First-principles data

At the r²SCAN level, orthorhombic Sr2NiPtIn4 (space group Amm2) shows a ρλ product along the least favorable axis of 26.6 ×10⁻¹⁶ Ω m².
At the r²SCAN level, orthorhombic SrNi2In3 (space group Cmcm) shows a ρλ product along the least favorable axis of 20.2 ×10⁻¹⁶ Ω m².
According to r²SCAN, trigonal Y3SnS2 (space group P-3m1) has a ρλ product along the least favorable axis of 53.5 ×10⁻¹⁶ Ω m².
At the r²SCAN level, tetragonal SrPd3P (space group P4mm) shows a ρλ product along the least favorable axis of 20.1 ×10⁻¹⁶ Ω m².